Q: What does DFT (r2SCAN) give for Hf3Ru2Pd (space group P4/mmm)?
A: The average DOS within approximately ±0.2 eV of the Fermi level is 0.565 states/eV per atom.

Task: estimate the hybrid DFT (HSE06) result for CoNi2Au3Sn6 (100) (space group C2/m) (film thickness 12.7 Å) (remark: doubtful: it includes the strain energy of another functional's geometry).
Answer: surface energy γ 1.18 J/m²

Q: What does hybrid DFT (HSE06) give for a neutral C vacancy (next to 1 Mo and 3 Si) in W2MoSiC4 (space group P3m1) (32-atom cell, from the pure elements) (remark: doubtful: it includes the strain energy of another functional's geometry)?
A: The defect formation enthalpy ΔH_f is 1.89 eV.

Q: What does HSE06+D3(BJ) give for an atomically thin sheet of InSbSSe2 (space group P3m1) (1L nanosheet) (remark: doubtful: it includes the strain energy of another functional's geometry)?
A: The E_form is -0.39 eV atom⁻¹.

Task: estimate the HSEsol result for a sheet of Ti2VSn2S10 (space group C2/m) (2 layers).
Answer: magnetic moment 0.07 Bohr magnetons per atom

Q: What does DFT-PBEsol give for a phosphorus-on-sulfur substitution (PS) (3-fold site) in Al5S8 (space group F-43m) (on 1 of 32 sublattice sites)?
A: The average DOS within approximately ±0.4 eV of the Fermi level is 0.233 states/eV per atom.

Q: What does DFT-PBEsol give for ZrNiCuAl (space group F-43m) (remark: without LO-TO splitting)?
A: The highest Γ-point phonon frequency is 278 cm-1.

Q: What does DFT (r2SCAN) give for Y4Sc2O9 (space group P2_1/c)?
A: The volume per atom is 14.4 Å^3/atom.